DFT results

r²SCAN run on Ag2MgSiSeS3 (Cm) finished: density = 4.09 g/cm³, energy above competing phases = 56 meV/atom, cohesive energy = 3.66 eV/atom
HSE run on CdCu2SeSnTe3 (Cm) finished: calculated least direct gap = 0.65 eV, calculated band gap with spin-orbit coupling = 0.49 eV
strained cells' levels (r2SCAN, without spin-orbit coupling) run on ordered Mg0.75Hg0.25Te (R3m), temperature: 300, bands: hse06, carriers: electrons, doping: 19 finished: electrons' deformation potential = 3.7 eV
r²SCAN run on Zr3Zn3O (Fd-3m), (100) surface finished: surface energy = 1.8 J/m²